Within SevenNet-0 (machine-learned potential), AgTlI2 (I4/mcm) (-1% biaxial strain in the (001) plane) is found to have a lowest zone-center optical phonon frequency (negative if imaginary) of 15.31 cm^-1.

Within DFT (PBE), rutile TiO2 (#136) (-1% axial strain in the [001] direction) is found to have a lowest zone-center optical phonon frequency (negative if imaginary) of -58.86 cm^-1, an average high-frequency dielectric constant of 7.851 and a static refractive index n(0) averaged over directions of 2.802. When unstrained TiO2 (rutile, P42/mnm) is measured, the electronic permittivity is 7 (single crystal, direction not clearly stated) and the refractive index is 2.584 (at 618 nm).

Within PET-OMAD-S (machine-learned potential), Al2O3 (#160) (ε_biax = -2% in the (0001) plane) is found to have a lowest zone-center optical phonon frequency (negative if imaginary) of 230.7 cm^-1.

Sn2CuAg (#156) was studied in DFT (PBEsol), where its lowest zone-center optical phonon frequency (negative if imaginary) equals 31.63 cm^-1.

HgCdPBr (#25) (+1.5% axial strain in the [010] direction) was studied in MACE-MPA-0 (machine-learned potential), where its lowest zone-center optical phonon frequency (negative if imaginary) equals 47.30 cm^-1.

InAl2As3 (P3m1) was studied in r2SCAN meta-GGA, where its lowest zone-center optical phonon frequency (negative if imaginary) equals 51.43 cm^-1.

Within MACE-MPA-0 (machine-learned potential), TiCSi2O8 (#5) is found to have a lowest zone-center optical phonon frequency (negative if imaginary) of 72.71 cm^-1.

Within MACE-MPA-0 (machine-learned potential), TaNb2TiC3 (R3m) is found to have a lowest zone-center optical phonon frequency (negative if imaginary) of 83.64 cm^-1.